First-principles data

vdW-DF-cx run on BaLaTe2 (space group R-3m), -1% biaxial strain in the (0001) plane finished: cell volume per atom = 36.6 A^3/atom
r2SCAN run on MnBi2O6 (manganese bismuth oxide) (space group P-31m, trigonal) (remark: not the ground state) finished: cell volume per atom = 12.5 A^3/atom
r²SCAN+rVV10 run on Mo2SSe2Te (space group P3m1, trigonal), in the unit cell of Sn2SSe2Te finished: electronic density of states near the Fermi level (within about 0.2 eV) = 0.543 states/eV per atom, spin polarization near the Fermi level = 95.13 %, largest local spin magnetic moment μ_spin = 1.919 Bohr magnetons
HISS run on AlIn2As3 (aluminum indium arsenide) (space group P6_322, hexagonal) finished: longitudinal sound velocity vl (polycrystalline) = 4.205 km/s, polycrystalline shear wave velocity = 1.827 km/s, Debye temperature ΘD from the average sound velocity = 221.8 K
HSE06 run on Sr2IrH5 (strontium iridium hydride) (space group I4mm, tetragonal), +1.2% uniaxial strain parallel to [001] (remark: without LO-TO splitting) finished: highest phonon wavenumber at q = 0 (without LO–TO splitting) = 2001 1/cm
GFN1-xTB (tight binding) run on aluminum arsenide, shear strain of +4.5% between the [001] and [110] directions finished: strain energy = 5.190 meV/atom, shear stress = 1.708 GPa
HSE06 run on YSc2N (yttrium scandium nitride) (space group R-3m, rhombohedral) (remark: without LO-TO splitting) finished: highest phonon wavenumber at q = 0 (without LO–TO splitting) = 419 1/cm
MS-B86bl run on InGa2AlO6 (space group R-3), at 5 GPa finished: cell volume per atom = 10.5 A^3/atom